Crystal & System & Functional & Remark & ΔE$_{seg}$ of the lowest-energy segregation site vs. the most stable bulk W site (negative = favourable) [eV] \\
\hline
H at the Σ3 (112) coherent twin (symmetric tilt about [1-10]) in bcc W & solute coverage 1.36 atoms/nm² & RPBE & the same calculation in r2SCAN missed its lab check & -0.61 \\